DFT results

BiI2Cl (No. 71) was studied in r2SCAN+D4, where its total magnetic moment per atom equals 0.0 μB/atom. Na2ZnGeSe4 (No. 7) was studied in r2SCAN+rVV10, where its total magnetic moment per atom equals 0.0 μB/atom. ThHgSbP (No. 156) was studied in DFT (r2SCAN), where its optical dielectric constant calculated with r2SCAN equals 16.85. Within DFT (r2SCAN), Li2ZnSi2 (I41/amd) is found to have a ρ_calc of 3.03 g/cc, a decomposition energy ΔE_d (compound minus competing phases) of 60 meV atom⁻¹, a cohesion energy of 2.99 eV atom⁻¹ and a total DOS at the Fermi energy of 0.06 per eV per atom.